formula	space group	case	functional	remark	result
monoclinic Mg7In	No. 12	Zn atom occupying an In lattice site, 1 in 4	r²SCAN	-	DOS near EF (about ±0.4 eV) 0.382 states/eV per atom
hexagonal ZrTaSi	No. 189	-	PET-OMAD-S (machine-learned potential)	-	heat of formation -0.7 eV/atom
orthorhombic MgCu2SnSe4	No. 31	-	r2SCAN+rVV10	-	effective mass of electrons 0.08 m_e
monoclinic ordered TiPtS1.5Se2.5	No. 6	neutral vacant Pt site (site 2 of 2), 24-atom cell	r2SCAN+D3(BJ)	-	DOS near EF (about ±0.4 eV) 0.311 states/eV per atom
Ca2MgCoRh	C2/c	-	PBEsol	-	ρ 4.301 g/cc; avg. NN distance rNN 2.690 angstrom; a-axis length 9.894 angstrom; lattice constant b 5.289 angstrom; c-axis lattice parameter 8.772 angstrom; conventional unit cell angle β 116.4 degrees
Ba2Ir2SnSi	P4mm	-	PBEsol	-	DOS near EF (about ±0.4 eV) 0.586 states/eV per atom
triclinic Se18S8I	No. 1	close pair	BEEF-vdW	-	computed width of the largest electronic gap close to EF 1.184 eV; computed highest occupied to lowest unoccupied eigenvalue gap 1.184 eV
tetragonal HfNbZn2	No. 123	-	r²SCAN	-	a-axis length 4.141 angstrom; c-axis lattice parameter 3.904 angstrom
yttrium triiodide	-	La atom occupying an Y lattice site in a sheet, 1 in 8	vdW-DF-cx	doubtful: it includes the strain energy of another functional's geometry	energy of substitution 0.1 eV
CaAu8Al4	C2/m	neutral Al interstitial, 26-atom cell, from the pure elements	HSE06	doubtful: it includes the strain energy of another functional's geometry	formation energy 0.5 eV
monoclinic SnGe11	No. 6	neutral vacant Ge site (site 4 of 11), 24-atom cell	r²SCAN	doubtful: a label or description may not fit the structure that was computed	DOS near EF (about ±0.4 eV) 0.159 states/eV per atom
cubic Ba3MgO	No. 221	S atom occupying an O lattice site, 1 in 8	r²SCAN	-	a-axis length 5.672 angstrom; mean dopant–neighbour distance over the 6 closest atoms 3.068 angstrom; atomic volume change ΔΩ/Ω0 4.466 %
CaTlI3	-	sheet	r²SCAN	-	EA 2.5 eV
pyrochlore cadmium pyrotantalate	-	-	HSE06	-	heat of formation -2.4 eV/atom
tetragonal Pt2CuAl	No. 123	-	LDA	-	DOS near EF (about ±0.4 eV) 0.214 states/eV per atom
orthorhombic VPd2Cu	No. 69	Mn atom occupying a vanadium lattice site, 1 in 8	r²SCAN	-	a-axis length 5.467 angstrom; lattice constant b 5.468 angstrom; c-axis lattice parameter 7.392 angstrom; mean dopant–neighbour distance over the 12 closest atoms 2.709 angstrom; atomic volume change ΔΩ/Ω0 0.261 %
rhombohedral Hf3CrCo8	No. 160	neutral vacant Hf site (next to 12 Co, 3 Cr and 1 Hf), 36-atom cell, from the pure elements	MACE-MPA-0 (machine-learned potential)	-	formation energy 3.6 eV
monoclinic scandium orthotantalate	No. 10	neutral vacant Sc site, 24-atom cell	rVV10	-	cell spin magnetic moment 3 μ_B; largest local magnetic moment (spin contribution) 0.263 μ_B
rhombohedral Hf2TiV2N5	No. 160	C atom occupying a N lattice site (site 1 of 5), 1 in 20	PBEsol	-	DOS near EF (about ±0.4 eV) 0.403 states/eV per atom; spin polarization near the Fermi level 1.22 %; largest local magnetic moment (spin contribution) 0.987 μ_B
monoclinic Ca5MnP4	No. 8	(010) surface, 4.0 Å film	PBEsol	not the ground state	computed electronic band gap 0.7 eV
Ba2CuSi3	Fmmm	-	HSE06	-	computed electronic band gap 0.0 eV
orthorhombic TaCo	No. 63	-	r2SCAN+rVV10	-	volume 14 Å^3/atom
MgLaNO	Pca21	(100) surface, 5.7 Å film	r2SCAN+D3(BJ)-ATM	-	ionization potential 3.4 eV
orthorhombic HfTiNbSi6	No. 44	(110) surface, 4.6 Å film	r²SCAN	-	γ_surf 1.5 J/m²